1. amorphous In-Zn-O with In:Zn = 5:1, O atom (of those within 4 Å) whose 1s level changes most at an O vacancy (charge 0): LAK with a full core hole on r2SCAN geometries (remark: such values missed their lab check; a learned potential made the glass; most sites may ionize in a larger cell; some sites aren't minima in HSE06; some sites include a lasting rearrangement of the glass) shift of the centroid of the O K-edge absorption (relative to the same atom without the defect, mean over 21 sites) -0.02 eV, shift of the centroid of the O K-edge absorption (relative to the same atom without the defect, lowest of 21 sites) -0.50 eV, shift of the centroid of the O K-edge absorption (relative to the same atom without the defect, highest of 21 sites) 0.42 eV, scatter (1σ) of the shift of the centroid of the O K-edge absorption (over 21 sites) 0.26 eV, shift of the centroid of the O K-edge absorption (relative to the same atom without the defect, mean over the 3 sites where it's bonded to 2 In and 2 Zn) 0.02 eV, shift of the centroid of the O K-edge absorption (relative to the same atom without the defect, mean over the 4 sites where it's bonded to 3 In) 0.14 eV